With HSE06, we obtain for a Mg dopant on a Si site in 3C-SiC (total magnetic moment 1 μB for q = -1 and 0 μB for q = -2) a ΔQ in the one-dimensional configuration coordinate diagram (-1/-2) of 0.79 amu^½ Å and a largest atomic displacement between the -1 and -2 charge states of 0.08 angstrom.
Calculations on the La-Cu pair (La_Hf–Cu_i) in baddeleyite-type HfO2 (total magnetic moment 1 μB for q = -1 and 0 μB for q = -2) with DD-r2SCAN (remark: one charge is never the lowest (negative U)) yield a ΔQ in the one-dimensional configuration coordinate diagram (-1/-2) of 2.62 amu^½ Å and a largest atomic displacement between the -1 and -2 charge states of 0.17 angstrom.
With DD-r2SCAN, we obtain for the Ca-P pair (Ca_Ga–P_N) in alpha-GaN (total magnetization (μB): 1 for q = +2, 0 for q = +1, metastable minimum for q = +1) (remark: it has rearranged away from the named sites; one charge is never the lowest (negative U)) a ΔQ in the one-dimensional configuration coordinate diagram (+2/+1) of 2.79 amu^½ Å and a largest atomic displacement between the +2 and +1 charge states of 0.21 angstrom.
With HISS, we obtain for the F-vacancy pair (F_O–v_O) in corundum (Al2O3) (total magnetization (μB): 0 for q = +1, 1 for q = 0, metastable minimum for q = +1) a ΔQ in the one-dimensional configuration coordinate diagram (+1/0) of 2.92 amu^½ Å and a largest atomic displacement between the +1 and 0 charge states of 0.42 angstrom.
Calculations on In on Si's site next to interstitial Fe in diamond cubic Si (Fd-3m) (net spin 4 μB at charge +1 and 3 μB at charge 0) with DD-r2SCAN yield a ΔQ in the one-dimensional configuration coordinate diagram (+1/0) of 1.20 amu^½ Å and a largest atomic displacement between the +1 and 0 charge states of 0.08 angstrom.